First-principles data

crystal; space group; case; method; remark; result
Co₃IrNb₂; P6₃/mmc, no. 194; -; r2SCAN; -; V/N 13.3 Å³ per atom
(100)-oriented CoSi₂Ta₂ surface; C2/m, no. 12; 12.6 Å film; PBEsol; -; workfunction 4.39 eV
Al₅AsN₄; Cm, no. 8; neutral Al vacancy (next to 3 N), 30-atom cell; mBEEF; -; density of states N(E) averaged over approximately EF ± 0.4 eV 0.193 states/eV per atom
Al3B5N5P3; Cm; neutral B interstitial, 32-atom cell; r2SCAN+D3(BJ)-ATM; -; "total spin magnetic moment of the cell 0.936 μ_B; maximum spin magnetic moment on a single atom 0.189 μ_B"
copper zinc silicon selenide (Cu₂ZnSiSe₄); Pmn2₁, no. 31; Mn-for-Si substitution, 1 in 4; MACE-MPA-0 (machine-learned potential); -; substitution energy 0.27 eV
Pd2Au8Ag; C2/m; (110) surface, 7.8 Å film; r2SCAN; -; density of states N(E) averaged over approximately EF ± 0.2 eV 0.271 states/eV per atom
Co₂NiPd; I4̄m2, no. 119; -; PBEsol+DMFT; -; "maximum long-time d-shell magnetic moment in the paramagnetic phase 1.604 μ_B; largest instantaneous d-shell magnetic moment 1.878 μ_B"
MgZr2In; I4/mmm; (100) surface, 10.9 Å film; r2SCAN+SOC; -; calculated band gap 0.00 eV
MgNi₂Pd₂Pt₄; Imm2, no. 44; -; PBEsol; -; "density of states N(E) averaged over approximately EF ± 0.4 eV 1.249 states/eV per atom; spin polarization near the Fermi level -16.76 %; VRH shear modulus G 83.40 GPa; Young's modulus E in the Hill approximation 220.9 GPa; highest Gamma-point phonon wavenumber of the calculated cell 328.3 cm-1; maximum spin magnetic moment on a single atom 0.424 μ_B"
As₆Mg₅Sc₃Zn; R3, no. 146; -; r2SCAN; -; density of states N(E) averaged over approximately EF ± 0.4 eV 0.383 states/eV per atom
(100)-oriented Cl₂Cs₂F₄Pt surface; I4/mmm, no. 139; 10.4 Å film; PBEsol; -; calculated minimum direct band gap 1.918 eV
Co₂NiPt₂; Amm2, no. 38; -; PBEsol; doubtful: it relaxed to a cell whose proportions differ from the given one's by over 8%; "polycrystalline Poisson's ratio ν (Hill average) 0.303; isotropic aggregate VP 5.131 km/s; shear sound speed (polycrystalline) 2.727 km/s; Debye temperature from elastic constants 391.1 K"
ZrPdGe; Pnma; (001) surface, 3.8 Å film; PET-OMat-S (machine-learned potential); -; γ_surf 1.74 J/m2
palladium trifluoride (PdF₃); P321, no. 150; -; optB86b-vdW; -; density of states N(E) averaged over approximately EF ± 0.4 eV 0.424 states/eV per atom
CuF₆Fr₂; Fm3̄m, no. 225; neutral H at an interstitial site, 36-atom cell; PBEsol; doubtful: the cell isn't fully relaxed; "density of states N(E) averaged over approximately EF ± 0.4 eV 0.332 states/eV per atom; spin polarization near the Fermi level 48.38 %; total spin magnetic moment of the cell 3.333 μ_B; maximum spin magnetic moment on a single atom 0.522 μ_B"
PbNbO3; Pm-3m; In substituting for Pb, 25% In; MS0; -; density of states N(E) averaged over approximately EF ± 0.4 eV 0.295 states/eV per atom